compound	space group	case	functional	remark	result
Li5AsO	Pnma	-	r²SCAN+rVV10	-	density 2.46 g/cm³; energy above competing phases 30 meV/atom; cohesive energy 3.30 eV/atom
Fe2SBr2	Cmc21	-	r²SCAN+rVV10	-	density 4.83 g/cm³; energy above competing phases 22 meV/atom; cohesive energy 3.79 eV/atom
CsMn4AsS3	Cmcm	-	DFT-HSE06	-	theoretical least direct gap 2.67 eV; density 3.22 g/cm³; energy above competing phases 5 meV/atom
BeMn2F6	Ccce	-	r²SCAN+U	-	shear modulus 32 GPa; Young's modulus 86 GPa
ZnFe2GeN4	P222_1	-	DFT-r2SCAN	-	volume 11.2 Å³/atom
BaIn2Se4 (barium indium selenide)	Cccm	-	DFT-r2SCAN	-	energy of formation -1.26 eV/atom
Zr2WN4 (zirconium tungsten nitride)	Cm	-	DFT-r2SCAN	-	net moment 0.00 μB/atom
Fe2AuAs (iron gold arsenide)	Pnma	-	r²SCAN+rVV10	-	energy of formation -0.01 eV/atom
Ti-Fe-Al compound TiFeAl	Cmcm	-	DFT-r2SCAN	-	density 5.04 g/cm³; cohesive energy 4.66 eV/atom; states at Fermi level 0.621 per eV per atom
Ni2P2O7 (nickel pyrophosphate)	P-31m	-	r²SCAN+U	-	energy of formation -2.07 eV/atom
Zr2CuSi (zirconium copper silicide)	P4_2/nmc	-	DFT-r2SCAN	the magnetic order is undecided	net moment 0.13 μB/atom
Sc-Fe-Pt compound ScFePt2	I4/mmm	-	DFT-r2SCAN	-	shear modulus 72 GPa; Young's modulus 190 GPa
TiGe3 (titanium germanide)	P-1	-	DFT-r2SCAN	-	energy of formation -0.22 eV/atom
Sc-Ni compound ScNi2	Fd-3m	(210) surface, no spin	DFT-r2SCAN	-	surface energy 2.12 J/m2
Sr2RuO5 (strontium ruthenium oxide)	P2_1/c	-	DFT-r2SCAN	-	net moment 0.00 μB/atom
V2SiO4	Pmma	-	r²SCAN+U	-	energy of formation -2.59 eV/atom